Simulation summary

We ran rev-vdW-DF2//r2SCAN+rVV10 on NEt3 adsorbed on amorphous SiO2 with 2.1 OSiMe3 and 2.1 OH per nm² (molecular adsorbate, areal density 0.69 nm⁻²) (remark: not checked against measurements; one small patch, and a learned potential made the glass; the surface is metastable, as it has a lower form) and found that its adsorption energy (negative if bound) is -0.53 eV.
We ran HSE06-D3//r2SCAN+rVV10 on adsorption structure of SiCl₄ on bare, non-hydroxylated β-Si₃N₄(10-10) (molecular adsorbate, areal density 0.76 nm⁻²) (remark: not checked against measurements; at best metastable, as a reacted form is lower in r2SCAN+rVV10) and found that its adsorption energy (negative if bound) is -1.00 eV.
When SiH2(NMe2)2 adsorbed on bare α-Al2O3(0001) (coverage 0.73 per nm², intact) is calculated with rev-vdW-DF2//r2SCAN+rVV10 (remark: not checked against measurements; partly dissociated, with a bond stretched by over 18%; a bond of the surface opens), the adsorption energy (negative if bound) is -2.96 eV.
When SiMe3Cl adsorbed on hydroxylated monoclinic HfO2(-111), with 2.3 terminal OH, 2.3 bridging OH and 2.3 H2O per nm² (coverage 0.76 per nm², intact) is calculated with RPA+rSE@PBEsol//r2SCAN+rVV10 (remark: not checked against measurements), the adsorption energy (negative if bound) is -0.64 eV.